Calculated properties

crystal, case, functional, remark, Gibbs free energy of the product complex relative to the separated reactants at 25 °C [kJ/mol]
"aqueous cleavage of the Si-O bond of Si(OH)-O at a corner of the cube Si8O12, whose other corners bear H (a cluster model of SiO2) by H3PO4", "3 further explicit waters, etchant at 1 mol/L, associative path", ωB97M-V/C-PCM//B3LYP-D4, this method missed its lab check, 22.6
the aqueous cleavage of the Si-Si bond of SiH2(OH)-SiH3 (a cluster model of silicon) by HF2⁻ with NH4⁺, "3 further explicit waters, etchant at 1 mol/L, its parts already together, associative path", DLPNO-CCSD(T)/CBS//B3LYP-D4 plus ωB97M-V/SMD solvation, this method missed its lab check, -108.5
"aqueous Si(OH)3-OSi(OH)3 + HF reaction (Si–O cleavage, SiO2 cluster model)", "6 further explicit waters, etchant at 1 mol/L, associative path", r²SCAN-D4/SMD//B3LYP-D4, this method missed its lab check, -10.6
the aqueous cleavage of the Si-O bond of Si(OSiH3)(OH)2-OSiH3 (a cluster model of SiO2) by HF2⁻, "4 further explicit waters, etchant at 1 mol/L, associative path", PBE0-D3(BJ)/SMD//B3LYP-D4, this method missed its lab check, 12.9
Hf-O bond scission in Hf(OSiH3)2(OH)-OSiH3 (Hf silicate cluster model) by H2O2 in water without O-O bond cleavage, "3 further explicit waters, etchant at 1 mol/L, a path on which the metal first binds the new group", r²SCAN-D4/SMD//B3LYP-D4, "this method missed its lab check; includes the metal's uptake of water; the metal may hold too few waters; forms with a further bridge, which can be much lower, were left out", -34.7
aqueous-phase Si–N bond cleavage of Si(OSiH3)2(NH2)–NHSiH3 (silicon oxynitride cluster) by F⁻ in the presence of NH4⁺, "3 further explicit waters, etchant at 1 mol/L, its parts already together, associative path", PBE0-D3(BJ)/SMD//B3LYP-D4, this method missed its lab check, -21.4
the aqueous cleavage of the W-O bond of WO2(OH)-OWO2OH (a cluster model of WO3) by H3PO4, "1 further explicit water, etchant at 1 mol/L, a path on which the metal first binds the new group", r²SCAN-D4/SMD//B3LYP-D4, "this method missed its lab check; includes the metal's uptake of water; the metal may hold too few waters; forms with a further bridge, which can be much lower, were left out", -8.8
aqueous cleavage of the Ge-O bond of Ge(GeH3)(OH)2-OGeH3 (a cluster model of germanium's native oxide) by HF with H3O⁺, "3 further explicit waters, etchant at 1 mol/L, its parts already together, associative path", PBE0-D3(BJ)/SMD//B3LYP-D4, this method missed its lab check, -3.2